Computed values

- oxygen-vacancy–hydrogen complex near the interface of an amorphous La2O3 film on amorphous SiO2, a-La2O3 side of interface 1, d = 3.1 Å: r2SCAN meta-GGA (remark: one site in one model; a metastable level in HSE06; the glass itself may hold the carrier; the passivant doesn't stay bonded at the defect; includes a wider rearrangement of the stack; its depth differs with its charge; the same calculation in HSE06 missed its lab check) E(+3/+2) − E_V, with E_V of amorphous La2O3 3.19 eV